Calculations on a Fe-for-Hf substitution (13-fold site) in Hf3Te2 (I4/mmm) (sublattice concentration 1/15) with r2SCAN+rVV10 yield a spin polarization ratio near the Fermi energy of 3.48 %.

Calculations on the (110) surface plane of MnFeNiGa (F-43m) (film thickness 4.0 Å) with PET-OMat-S (machine-learned potential) yield a surface formation energy of 1.71 J m-2.

Calculations on a Sc-for-Ag substitution in Ag2O3 (Fdd2) (sublattice concentration 1/12) with DD-PBE0+SOC yield a calculated widest band gap in the vicinity of the Fermi level of 0.959 eV and a calculated energy of the lowest unoccupied state relative to the highest occupied state of 0.959 eV.

With HSE06 hybrid DFT, we obtain for the (10-10) surface of SrMgAu2Ga2 (P-3m1) (15.4 Å film) (remark: doubtful: it includes the strain energy of another functional's geometry) a surface formation energy of 1.12 J m-2.

With MACE-MPA-0 (machine-learned potential), we obtain for Nb3W2 (C2/m) an E_f of -0.05 eV/atom.

With r2SCAN meta-GGA, we obtain for Sr2MgAu3Al4 (C222) a density of states N(E) averaged over approximately EF ± 0.4 eV of 0.463 states/eV per atom.

With DFT (PBEsol), we obtain for the (10-11) surface of AlB2-type TiB2 (P6/mmm) (10.1 Å film) a surface formation energy of 3.51 J m-2.

With PET-OMat-S (machine-learned potential), we obtain for a neutral native H interstitial in Rb2NaAlH6 (Fm-3m) (pure-element reservoirs, 40-atom supercell) an E_form of 1.55 eV.